Simulation summary

formula  space group  system  functional  remark  result
RhGe  Pnma  r2SCAN structure, axes b < a < c  LAK + Boltzmann transport with a constant mean free path  the same calculation in r2SCAN missed its lab check; so anisotropic that a polycrystal's value can lie far from the mean  effective carrier density derived from the magnitude of the averaged Hall coefficient at 295 K 2.40 ×10²² cm⁻³; Hall mobility per nanometre of carrier mean free path (T = 295 K) 1.85 cm²/(V s)
rock-salt TiN(001) / C11b MoSi2(110) junction  -  stacking from bottom to top, 12:6 coincidence cell, strain ≤ 2%, close-packed rows rotated by 3° from one crystal to the next  r²SCAN  this method missed its lab check; an idealized interface  adhesion energy of MoSi₂ on TiN 1.22 J/m2
amorphous Ta₂O₅ with 4.7×10¹⁴ OH/cm²  -  dicarbonyl(cyclopentadienyl)(ethyl)ruthenium adsorbed, 1.27 nm² supercell, gas pressure 10 Pa  transition-state theory on optB88-vdW//r²SCAN+rVV10  not checked against measurements; one patch of a glass that a learned potential made; the slab has a lower form  log10 θeq of the intact molecule at 250 °C, neglecting reactions -2.7
an isolated pair of neutral Ca and In atoms  -  lowest electronic state found, relative to the separate atoms  scalar-relativistic PBE0  not checked against measurements  interaction energy at a separation of 0.6 Å 997.8 eV; interaction energy at a separation of 0.7 Å 580.0 eV; interaction energy at a separation of 0.8 Å 352.4 eV; interaction energy at a separation of 0.9 Å 225.6 eV; interaction energy at a separation of 1 Å 150.3 eV; interaction energy at a separation of 1.1 Å 102.6 eV
CCCC* → 2 C2* on Al-terminated Al₃Ta(110)  -  -  harmonic transition-state theory on optB88-vdW//rev-vdW-DF2  the same calculation in rev-vdW-DF2 missed its lab check on barriers; a lower minimum than the products' lies just after the saddle  log10 kb (s⁻¹ per site, unit coverages) at 300 °C 9.9
a single Au adatom at a B step (with a triangular microfacet) of Au(111)  -  -  transition-state theory on r²SCAN+rVV10  this method missed its lab check on barriers; only a scale, as the barrier is under 3 kT  k_terrace per path for hopping (T = 250 °C) 1.5e+11 s⁻¹; k_terrace per path for hopping (T = 400 °C) 2.4e+11 s⁻¹
model native oxide of Mo: a-MoO₃, 4.1 OH nm⁻²  -  reaction Ru(tmm)(CO)3 → Ru(tmm)(CO)2* + CO (Ru(tmm)(CO)3 = tricarbonyl(trimethylenemethane)ruthenium) at a full inhibitor layer of acetic acid (bound by AcOH + OH* → C2H3O2* + H2O; 4.1 per nm²), less one molecule per cell,, 1.46 nm² surface unit cell  r²SCAN+rVV10  not checked against measurements; a structure isn't fully relaxed; one patch of a glass that a learned potential made; the reference layer relaxed to a lower form  reaction energy with the products still adsorbed, referenced to the separated reactants 0.58 eV
gas-phase dissociation SiH2(PMe3)⁺ → SiH2⁺ + PMe3  -  -  ωB97M-V//ωB97X-D3(BJ)  not checked against measurements  dissociation energy D_0 3.93 eV